[r2SCAN] Ti₃W₄C₇ (P3m1): magnetization M = 0.0 μ_B/atom